{"compound": "La-doped m-Hf₀.₅Zr₀.₅O₂ (P21/c), 6.25 cat% La, with 1.56% compensating O vacancies", "system": "clamped to the polar phase's (001) plane at -3% biaxial strain, in its own lowest orientation, one quasi-random Hf15Zr15La2O63 cell", "method": "r2SCAN+rVV10", "density [g/cm³]": 8.208, "effective polar phonon frequency [cm-1]": 356}
{"compound": "Be and Zr co-doped wurtzite AlN (16.7% and 16.7% of cation sites, respectively)", "system": "stress-free, one quasi-random Al32Be8Zr8N48 cell", "method": "r2SCAN+rVV10", "density [g/cm³]": 3.780, "effective polar phonon frequency (perpendicular to c) [cm-1]": 563, "effective polar phonon frequency (along c) [cm-1]": 450}